Crystal & Case & Theory & Remark & Charge-state transition level (3+/2+) referenced to the VBM [eV] & Charge-state transition level (3+/2+) under the CBM [eV] \\
\hline
4H-silicon carbide & F$_\text{C}$–V$_\text{C}$ complex, both on k sites of C, spin moment 0 μB in charge state +3 and 1 μB in charge state +2, metastable in charge state +3 & r²SCAN & this method missed its lab check & 0.50 & 2.10 \\